DFT results

With SevenNet-l3i5 (machine-learned potential), we obtain for Sr₄PbSe₅ (space group I4/m) an elastic constant C44 of 14.68 GPa, a Poisson's ratio (Hill average) of 0.281, a longitudinal speed of sound in a polycrystal of 3.671 km/s, a transverse speed of sound in a polycrystal of 2.025 km/s and an elastic Debye temperature of 213.6 K.
Calculations on a lead dopant on a silicon site (PbSi) in Ir₂Si (space group Fm3̄m) (1-in-8 replacement) with r²SCAN yield a density of states within about 0.4 eV of the Fermi level of 0.798 states/eV per atom.
Calculations on a film with its surfaces parallel to the (101̄0) planes of barium monoxide (ca. 8 Å thick, outermost barium exchanged for calcium) with PBEsol+SOC yield a calculated smallest direct gap of 1.746 eV.
Calculations on the (001) facet of beryllium diphosphide (space group P2₁/c) (6.9 Å thick) with HSE yield a calculated band gap of 1.93 eV.
With HISS, we obtain for the (110) facet of PdCrO₄ (space group I4₁md) (8.9 Å thick) a magnetic moment of 0.17 μB/atom.
With GGA-PBEsol, we obtain for the (100) facet of Y₅SiSe₅ (space group C2/m) (18.2 Å thick) a density of states within about 0.2 eV of the Fermi level of 0.282 states/eV per atom.
With PET-OMat-S (machine-learned potential), we obtain for FeCo₅Ni₁₂ (space group Cmmm) a bulk modulus of 193 GPa.
With r²SCAN, we obtain for the (001) facet of Ti₂Ta₂Nb₂C₃ (space group C2/m) (7.2 Å thick) (remark: doubtful: it includes the strain energy of another functional's geometry) a surface energy of 2.53 J/m2.
Calculations on Ti₃MoCu₂ (space group P4/mmm) with r2SCAN+SOC yield a volume of 14.8 Å³/atom.
Calculations on Zn substituting for Au in LiAuP2 (space group C2/m) (1 in 12) with GGA-PBEsol yield a calculated gap between filled and empty levels of 0.000 eV.
With GGA-PBEsol, we obtain for Hf₂MnIr₂PtAl₂ (space group P4̄m2) a volume of 15.1 Å³/atom.
With r²SCAN, we obtain for a neutral Pt interstitial in Sr3NiPtO6 (space group R-3c) (44-atom cell) a largest shift of a host atom of 0.856 Å.
With r²SCAN, we obtain for a zirconium dopant on a niobium site (ZrNb) in cubic perovskite BaNbO₃ (space group Pm3̄m) (doped with 25% zirconium) a lattice constant a of 4.126 Å, a mean distance from the doped site to its 6 nearest neighbours of 2.100 Å and a change in volume per atom of 1.903 %.
Calculations on the (001) facet of Ni₂SeTe₂ (space group P1̄) (19.9 Å thick) with HSEsol yield a work function of 4.94 eV.
With DFT-LDA, we obtain for the (112̄0) facet of hexagonal hafnium diboride (9.4 Å thick) (remark: doubtful: it includes the strain energy of another functional's geometry) a surface energy of 4.35 J/m2.
Calculations on an isolated sheet of BiRhBr₆ (space group C2) (3 ML) with r2SCAN+D3(BJ) yield a cleavage energy of 0.20 J/m2.